When Pb4SiGe7 (space group P3m1, trigonal) is calculated with PBEsol (remark: doubtful: it includes the strain energy of another functional's geometry), the mixing energy relative to PbGe2 and PbSi2 in the P-6m2 structure is 2.321 meV atom⁻¹.